{"compound": "alpha-quartz silicon(IV) oxide", "space_group": "P3₂21", "system": "B–S defect pair (B(Si)–S(O)), most stable configuration of each charge state", "method": "DFT-HSE06", "remark": "the supercell may bias an open shell's anisotropy; not checked against measurements", "change in defect formation energy at -1.5% volumetric strain under hydrostatic deformation, charge state 0 [meV]": 40, "change in defect formation energy at +1.5% volumetric strain under hydrostatic deformation, charge state 0 [meV]": -39, "E_form(ε_biax = -2%) − E_form(ε_biax = 0), (001) plane, q = 0 [meV]": 114, "E_form(ε_biax = +2%) − E_form(ε_biax = 0), (001) plane, q = 0 [meV]": -133, "formation energy at -1% strain under [100] uniaxial stress relative to the unstrained crystal, charge state 0, energetically most favourable orientation [meV]": -7, "formation energy at +1% strain under [100] uniaxial stress relative to the unstrained crystal, charge state 0, energetically most favourable orientation [meV]": -84}
{"compound": "4H-carborundum", "space_group": "P6₃mc", "system": "B–Ge defect pair (B(C)–Ge(Si)), most stable configuration of each charge state", "method": "DFT-HSE06", "remark": "not checked against measurements", "formation enthalpy change ΔHf of the defect (q = -1, EF = E_VBM) at -1.5% hydrostatic volumetric strain [meV]": 177, "formation enthalpy change ΔHf of the defect (q = -1, EF = E_VBM) at +1.5% hydrostatic volumetric strain [meV]": -174, "E_form(ε_biax = -2%) − E_form(ε_biax = 0), (001) plane, q = -1, EF = EV [meV]": 345, "E_form(ε_biax = +2%) − E_form(ε_biax = 0), (001) plane, q = -1, EF = EV [meV]": -504, "ΔE_form (-1% strain, uniaxial stress ∥ [100], q = -1, EF at VBM, most stable orientation) [meV]": 14, "ΔE_form (+1% strain, uniaxial stress ∥ [100], q = -1, EF at VBM, most stable orientation) [meV]": -123}